r2SCAN meta-GGA predicts that Hf3PtCu2Zn3 (space group P-62m) has a mean density of states in a window of roughly ±0.2 eV centred on EF of 0.678 states/eV per atom.

r²SCAN+D3(BJ) predicts that a neutral selenium monovacancy (site 2 of 9) in trigonal Pt5SSe9 (space group P3m1, #156) (60-atom host supercell) has an avg. 1NN radial relaxation around the defect (+ outward, − inward) of 0.053 Å and a largest host-atom relaxation distance of 0.112 Å.